Compound & Case & Theory & Remark & Initial-state Al 2p binding-energy shift caused by the defect (one atom 1.6 Å from the defect's centre) [eV] & Initial-state Al 2p binding-energy shift caused by the defect (one atom 2.4 Å from the defect's centre) [eV] & Initial-state O 1s binding-energy shift caused by the defect (one atom 2.6 Å from the defect's centre, the lower in value of 2 sorts there) [eV] & Initial-state O 1s binding-energy shift caused by the defect (one atom 2.6 Å from the defect's centre, the higher in value of 2 sorts there) [eV] & Initial-state Al 2p binding-energy shift caused by the defect (one atom 2.6 Å from the defect's centre) [eV] & Initial-state In 3d binding-energy shift caused by the defect (one atom 2.6 Å from the defect's centre) [eV] \\
\hline
amorphous Al2O3 on amorphous InGaZnO4 & O vacancy with added 2 F (charge 0; 2.3 Å into the amorphous Al2O3 from the interface; nearest its centre are F at 1.0 Å, F at 1.3 Å and Al at 1.6 Å) in a stack & PBEsol on HSE06 geometries & atoms' shifts narrowly missed their lab check; one small model of the interface & 0.82 & 0.53 & -0.06 & 0.33 & -0.07 & 0.53 \\